DFT results

At the r2SCAN level, ThNi8Si5 (I4/mcm) shows a theoretical VBM–CBM gap of 0.00 eV. According to r²SCAN+rVV10, KHSeO3 (P-1) has a mass per unit volume of 3.24 g cm⁻³, an energy relative to competing phases of 22 meV atom⁻¹ and a cohesive energy of the solid of 3.73 eV/atom. According to PBE, Zr2C (Pa-3) has an E_form of -0.32 eV/atom. According to r²SCAN+rVV10, AuPClF3 (P21/m) has a total magnetic moment per atom of 0.00 μB per atom. At the HSE06 level, BaGeCl6 (P63/m) shows a theoretical smallest direct band-gap energy E_g,dir of 3.40 eV. According to r2SCAN, VCoP2 (P-3m1) (no spin) has an E_form of -0.67 eV/atom. According to r2SCAN, pyrochlore Mn2In2O7 has a total magnetic moment per atom of 0.55 μB per atom. At the r2SCAN level, KAgBi2Se4 (Imma) shows a volume per atom of 27.5 Å³ per atom. At the HSE06 level, LuBiTa2O8 (C2) shows a theoretical VBM–CBM gap of 4.54 eV. At the r2SCAN level, AcAu2 (I4/mmm) shows a mass per unit volume of 13.12 g cm⁻³, an energy relative to competing phases of 121 meV atom⁻¹, a cohesive energy of the solid of 4.25 eV/atom and a DOS at the Fermi level of 0.48 per eV per atom. At the r2SCAN level, LiCaIr (P63/mmc) shows a total magnetic moment per atom of 0.00 μB per atom. According to HSE06, Ca2NiFeO4 (I4/mmm) has a theoretical VBM–CBM gap of 0.27 eV. According to r²SCAN+U, LiNiO2 (P-1) has a volume per atom of 8.3 Å³ per atom. According to r²SCAN+U, Li2NiPtO4 (P2/m) has an E_form of -1.46 eV/atom. At the PBE0 level, RbNaPtAs2 (Pbcm) shows a bandgap calculated with the PBE0 hybrid functional of 2.29 eV. According to HSE06, RbAu2Br3 (Imm2) has a theoretical VBM–CBM gap of 3.29 eV. At the r2SCAN level, ScPtSn (P-62m) shows an E_form of -1.07 eV/atom. According to rev-vdW-DF2, Ba2ZnP2 (Ibam) has a volume per atom of 28.1 Å³ per atom. According to r2SCAN, Gd2UO3N2 (R-3m) has an E_form of -2.85 eV/atom. At the HSE06 level, tolovkite (IrSbS) (P213) shows a bulk modulus calculated with the HSE06 hybrid functional of 160 GPa, a shear modulus (HSE06) of 103 GPa and a HSE06 Young's modulus of 254 GPa. According to r²SCAN+U, CuNi4O8 (R-3m) (element: Li) has an average binding energy of interstitial Li of 4.37 eV/atom, an average open-circuit voltage (OCV) for Li insertion of 4.37 V, a volumetric strain ΔV/V_0 due to filling with Li of 0.8 %, a lithium atoms accommodated per host formula unit of 1 and an energy above the convex hull of competing phases when fully loaded with lithium of 32 meV atom⁻¹. At the r²SCAN+D3 level, SiH4 (I-42m) shows a volume per atom of 13.2 Å³ per atom. According to r²SCAN+U fit to orders, mean field, MnPtF6 (R-3) (transition: Néel) has a Néel temperature in the mean-field approximation from a fit to the energies of magnetic configurations of 22 K. According to r²SCAN+rVV10, K3TiS4 (Pmm2) has an E_form of -1.46 eV/atom.